DFT results

inverse perovskite H3LiSr in Pm-3m was studied in r2SCAN+rVV10, where its volume equals 11 Å³ per atom.

Within DFT (r2SCAN), hexagonal NaPPb in P6_3mc is found to have a formation energy of -0.3 eV per atom.

orthorhombic Li4MgP2 in Pmm2 was studied in DFT (r2SCAN), where its electron mass in the lightest direction equals 0.38 mₑ, its electron mass in the heaviest direction equals 0.53 mₑ, its density-of-states mass of the electrons equals 0.51 mₑ, its electrons' distance to the next band at their edge equals 0.04 eV, its electrons' least distance to the next band, among the states near their edge equals 0.04 eV and its distance from the electrons' edge to the other spin's equals 0.00 eV.

Within DFT (r2SCAN), cubic BH4Li in P2_13 (remark: without LO-TO splitting) is found to have a highest zone-center phonon of 2486 cm⁻¹.

Within DD-r2SCANH with spin-orbit coupling, orthorhombic AgCsO in Cmcm is found to have an excess of the least direct gap over the band gap by DD-r2SCANH of 0.09 eV.

rhombohedral B4CTi3 in R-3m was studied in DFT (r2SCAN), where its resistivity at 300 K of a square wire 8 nm wide in r2SCAN equals 33.9 μΩ cm.

Within DFT (r2SCAN), LiPdH in P4mm is found to have a magnetic moment of 0.0 μB per atom.

orthorhombic NO2Re in Cmcm was studied in r2SCAN+rVV10 (remark: without LO-TO splitting), where its highest zone-center phonon equals 1223 cm⁻¹.

Within DFT (PBEsol), rhombohedral Ir15Li2Mo3 in R-3m is found to have a formation energy of -0.2 eV per atom.

triclinic AsPPd in P-1 was studied in r2SCAN+rVV10, where its density equals 6.47 g/cm³, its energy above competing phases equals 49 meV/atom and its cohesive energy equals 4.06 eV/atom.

Within phonons alone in r2SCAN, at 300 K, tetragonal Cu2InPd5 in P4/mmm is found to have a mean free path of electrons at 300 K in r2SCAN of 21.5 nm.

ScOI in C2/m was studied in hybrid DFT (HSE06), where its calculated band gap equals 3.1 eV.

hexagonal AsLuPd in P-62m was studied in PBEsol, at 300 K with vibrations, where its volume at 300 K with vibrations by PBEsol equals 18.07 Å³ per atom.

monoclinic Al3F13Ga2K2 in C2/m was studied in hybrid DFT (HSE06), where its calculated least direct gap equals 3.49 eV.

Within r2SCAN+rVV10, monoclinic I6O6Tl4 in C2/m is found to have a formation energy of -0.5 eV per atom.

Within DFT (r2SCAN), orthorhombic O5Po2Rb2 in Pba2 is found to have a volume of 19 Å³ per atom.